First-principles data

crystal  functional  d$_{TS}$(ad–Mo), shortest, lowest-barrier hop [Å]  perpendicular height at the transition state for the most favourable hop, referenced to the clean surface's highest atom [Å]  QTAIM (Bader) charge at the saddle point of the lowest-barrier hop [e]  adatom local spin magnetic moment, magnitude, by Hirshfeld analysis at the saddle of the minimum-barrier hop [Bohr magnetons]
a single Ag adatom on Mo(110) under 1.5% of biaxial compression  r²SCAN+rVV10  2.70  2.30  -0.20  0.00